First-principles data

r2SCAN run on Hf6BSb2 [P-62m] finished: bulk modulus B = 138 GPa
r2SCAN+rVV10 run on lithium telluride (111) on a zinc selenide (100) substrate, lattice match 4 finished: separation work = 0.595 J m⁻², minimum interfacial distance = 2.52 Å, interface dipole = -1.22 eV
HSE06+SOC run on Ge/Si0.8125Ge0.1875 on Si0.375Ge0.625(001) finished: conduction band offset (Si0.8125Ge0.1875 relative to Ge) = -0.560 eV, valence band offset (Ge relative to Si0.8125Ge0.1875) = 0.631 eV, calculated band gap of Ge = 0.695 eV, calculated band gap of Si0.8125Ge0.1875 = 0.766 eV
r2SCAN+rVV10 with HSE06 band edges run on molybdenum ditelluride/phosphorene van der Waals heterostructure finished: conduction band offset (MoTe2 relative to phosphorene) = 0.0474 eV
r2SCAN+rVV10 run on trinickel boride (001) on an AlGaN2(010) [wurtzite (10-10)] substrate (remark: this method failed a lab check: work of separation) finished: separation work = 3.53 J m⁻²
r2SCAN run on Zn4BeSi2O8(O2) [C2221] finished: formation enthalpy = -2.08 eV atom⁻¹
r2SCAN+rVV10 run on ruthenium(0001) on a strontium orthovanadate (0001) substrate finished: minimum interfacial distance = 2.32 Å, interface dipole = 3.92 eV
r2SCAN+rVV10 run on zinc fluoride (101) on a nickel tungstate (120) substrate, lattice match 2 finished: separation work = 0.869 J m⁻², minimum interfacial distance = 2.00 Å, interface dipole = -0.854 eV
r2SCAN run on In4GaN5(310) slab [Cmc21] finished: surface energy γ = 1.56 J m⁻²
r2SCAN+rVV10 with HSE06 band edges run on strontium titanate (100)/Cu2HgGeS4(001) heterojunction finished: valence band offset (SrTiO3 relative to Cu2HgGeS4) = -1.53 eV, conduction band offset (SrTiO3 relative to Cu2HgGeS4) = 0.718 eV
r2SCAN+rVV10 run on cadmium(0001) on an yttrium oxide (110) substrate finished: minimum interfacial distance = 2.30 Å, interface dipole = 1.62 eV
r2SCAN+rVV10 run on Cmcm CaSO4(001) on Pbcn MgTe2O5(010), fit 2 finished: separation work = 0.867 J m⁻², minimum interfacial distance = 2.07 Å, interface dipole = 0.502 eV
r2SCAN+rVV10 with HSE06 band edges run on zinc oxide (11-20)/bismuth metasilicate (100) heterojunction finished: valence band offset (ZnO relative to Bi2SiO5) = 0.426 eV, conduction band offset (ZnO relative to Bi2SiO5) = -0.790 eV
r2SCAN+rVV10 with HSE06 band edges run on calcium chloride (010)/gallium arsenide (100) heterojunction finished: valence band offset (CaCl2 relative to GaAs) = -3.66 eV, conduction band offset (CaCl2 relative to GaAs) = 2.08 eV
r2SCAN+rVV10 run on Pm-3m ScPd3(100) on Fm-3m NaI(100) (remark: this method failed a lab check: work of separation) finished: separation work = 0.805 J m⁻²
r2SCAN+rVV10 with HSE06 band edges run on P63/mmc Ti(10-11) on I-4 ZnGa2Se4(100) (remark: this method failed a lab check: a barrier's change between two metals on one substrate) finished: electron barrier height = 0.802 eV, hole barrier height = 1.63 eV
r2SCAN+rVV10 run on gallium arsenide (110) on a SiGe(110) substrate finished: separation work = 2.37 J m⁻², minimum interfacial distance = 2.38 Å, interface dipole = -0.253 eV
r2SCAN+rVV10 with HSE06 band edges run on I4/mmm Rb2HgO2(001) on P21/c ZrO2(111) finished: valence band offset (Rb2HgO2 relative to ZrO2) = 3.84 eV, conduction band offset (Rb2HgO2 relative to ZrO2) = 2.03 eV
r2SCAN+rVV10 run on ruthenium(10-10) on a cubic carbon(111) substrate, lattice match 3 finished: minimum interfacial distance = 2.03 Å
r2SCAN+rVV10 run on Fm-3m SrF2(111) on I41/a HfGeO4(001) finished: separation work = 0.760 J m⁻², minimum interfacial distance = 2.11 Å, interface dipole = -1.50 eV
r2SCAN+rVV10 run on rhombohedral alumina(0001) on a magnesium iodide (0001) substrate finished: separation work = 0.316 J m⁻², minimum interfacial distance = 2.91 Å, interface dipole = 0.364 eV
r2SCAN+rVV10 run on ML zirconium disulfide on an arsenic(0001) electrode finished: unrelaxed work of separation W_sep = 0.387 J m⁻², interlayer spacing at the contact = 2.80 Å, contact work function = 4.29 eV, shift of the vacuum level caused by the 2D overlayer = 1.00 eV
r2SCAN run on LuTi electrode on a-HfO2 (remark: a learned potential made the glass; this method failed a lab check: effective work function on HfO₂) finished: effective work function (EWF) = 3.30 eV
r2SCAN+rVV10 with HSE06 band edges run on monolayer BiOBr on NbS2 (remark: this method failed a lab check: a barrier's change between two contacts, against spectra) finished: electron barrier height = 1.34 eV, hole barrier height = 1.77 eV